Crystal & Space group & Method & E$_{f}$ [eV per atom] \\
\hline
Ti3Rh2Cd3 & P4/mmm & DFT (r2SCAN) & -0.43 \\
Rb$_{2}$MoF$_{8}$ & Pnma & r²SCAN+rVV10 & -2.95 \\